formula, system, theory, remark, result
Ta at the Rh(111)/α-quartz SiO2(0001) coincidence interface with O-terminated SiO2, "one solute atom per 0.81 nm², matched at 13:4 surface cells, rotated by 13.9°, SiO2 strained by -1.5% and -1.5%", r²SCAN, "not checked against measurements; an idealized interface, with no sites tried inside the SiO2; the host has moments that may be an artifact; the fracture surfaces are metastable; the bare oxygen-rich face may have a lower form", free-surface segregation energy from a substitutional site in bulk Rh (negative if bound) (solute on the Rh fracture surface) -0.06 eV
Cu at the Rh(111)/3C-SiC(111) coincidence interface with Si-terminated SiC, "one solute atom per 0.75 nm², matched at 4:3 surface cells, rotated by 30°, SiC strained by 0.7% and 0.7%", r²SCAN, "not checked against measurements; an idealized interface, with no sites tried inside the SiC; the conductor would break within itself first; includes a transfer of charge that parted faces wouldn't have", free-surface segregation energy from a substitutional site in bulk Rh (negative if bound) (solute on the SiC fracture surface) 0.11 eV
Cl at the coincidence interface of Rh(111) with β-Si3N4(0001), "one solute atom per 1.56 nm², matched at 25:3 surface cells, rotated by 30°, Si3N4 strained by 2% and 2%", r²SCAN, "not checked against measurements; an idealized interface, with no sites tried inside the Si3N4; the host has moments that may be an artifact; may not be fully relaxed", free-surface segregation energy from a substitutional site in bulk Rh (negative if bound) (solute on the Rh fracture surface) -5.01 eV
F at the Σ7 (321)[-111] symmetric tilt grain boundary in fcc Rh, one solute atom per 0.81 nm², r²SCAN, not checked against measurements; the host has moments that may be an artifact, free-surface segregation energy from a substitutional site in bulk Rh (negative if bound) (solute at its most stable site on either fracture surface) -4.29 eV